At the HSE06 level, BeSeTe₃Zn₃ in Cm, #8 shows a formation energy from the elements of -0.6 eV per atom.
At the r2SCAN level, Mg2La3Pt2AuIn in Amm2 shows a formation energy from the elements of -0.9 eV per atom.
According to PBEsol, AgBiYb in P6₃mc, #186 has a formation energy from the elements of -0.5 eV per atom.
At the PET-OMAD-S+D3(BJ) (machine-learned potential) level, BiKSSe in R3m, #160 shows a formation energy from the elements of -0.9 eV per atom.